DFT results

- GeO₇Sc₂Si (Cm): HSE03 (remark: doubtful: it includes the strain energy of another functional's geometry) energy of mixing from Sc2Si2O7 and Sc2Ge2O7 in the C2/m structure 4.828 meV/atom